Within HSE06, an orthorhombic Bi3SbS6(110) slab [Cmc21] (8.5 Å film) is found to have a theoretical band gap of 2.18 eV.
a rhombohedral CdAlSbS(11-20) slab [R3m] (10.6 Å film) was studied in PBEsol+D3(BJ), where its theoretical band gap equals 1.10 eV.
Within HISS, Au3SnBi2 [Fmmm] is found to have a theoretical band gap of 0.00 eV.
monoclinic Co2ZrTi2Ge4 [C2/m] was studied in HSE06, where its theoretical band gap equals 0.00 eV.
monoclinic CdMg5O6 [Cm] was studied in HSE06@PBE, where its theoretical band gap equals 3.65 eV.
Within HISS, Fe6In2B [P-62m] is found to have a theoretical band gap of 0.00 eV.
monoclinic HfTiZr8In2 [C2/m] was studied in TM, where its theoretical band gap equals 0.00 eV.
Within HSE06, La2YMn4Sn4 [Immm] (remark: not the ground state) is found to have a theoretical band gap of 0.00 eV.
CsFeGaF6 [P312] was studied in LDA (remark: doubtful: the gap is so narrow that the bands may be crossed or inverted), where its theoretical band gap equals 0.02 eV.
a rhombohedral La2ZnCrO6(11-20) slab [R-3] (8.3 Å film) was studied in HSE06, where its theoretical band gap equals 2.20 eV.
Within HISS, an orthorhombic Y3Pt(001) slab [Pnma] (9.7 Å film) is found to have a theoretical band gap of 0.00 eV.
an orthorhombic Co4Pt3Ni(010) slab [Immm] (7.5 Å film) was studied in HISS, where its theoretical band gap equals 0.00 eV.
ZrSnTe4 [Cmc21] was studied in r²SCAN+rVV10, where its theoretical band gap equals 0.34 eV.
Within PBEsol, the (110) surface of CsCl-type CaHg [Pm-3m] (7.9 Å film) is found to have a theoretical band gap of 0.00 eV. When bulk CaHg (B2 (CsCl type), Pm-3m) is measured, the band gap is 0 eV (a metal, no gap).
rhombohedral Ge6SnSe8 [R-3] was studied in SOGGA, where its theoretical band gap equals 0.40 eV.
a rhombohedral BaAuO2(11-20) slab [R-3m] (10.4 Å film) was studied in optB86b-vdW, where its theoretical band gap equals 0.00 eV.
Within HISS, a monoclinic RuAsSe(001) slab [P21/c] (14.1 Å film) is found to have a theoretical band gap of 0.00 eV.
Within HSE06, triclinic Cu4In4TeSe3S4 [P1] is found to have a theoretical band gap of 0.55 eV.
Within PBEsol, an orthorhombic In2Al3P3As2(010) slab [Imm2] (8.1 Å film) is found to have a theoretical band gap of 0.88 eV.
The (101) surface of TaW4Mo5 [P4/mmm] (12.4 Å film) was studied in HSE06, where its theoretical band gap equals 0.00 eV.
rhombohedral Na2LiMoO3F3 [R3] was studied in HSE06, where its theoretical band gap equals 5.61 eV.
Within HSE06, a tetragonal LiAgMoO4(100) slab [I-4] (10.1 Å film) is found to have a theoretical band gap of 4.42 eV.
A sheet of InGaTe2 [P-3m1] (1 layer) was studied in LDA, where its theoretical band gap equals 1.23 eV.
a rhombohedral Mg4PtSi2(11-20) slab [R-3m] (4.4 Å film) was studied in r²SCAN+SOC, where its theoretical band gap equals 0.00 eV.